Computed values

At the HSE06 level, cubic praseodymium phosphide (Fm-3m) shows a Seebeck coefficient at zero doping and 300 K with 1/τ(E) ∝ DOS(E) of -4 μV/K, a Seebeck coefficient at zero doping and 600 K with 1/τ(E) ∝ DOS(E) of -10 μV/K and a Seebeck coefficient at zero doping and 900 K with 1/τ(E) ∝ DOS(E) of -16 μV/K.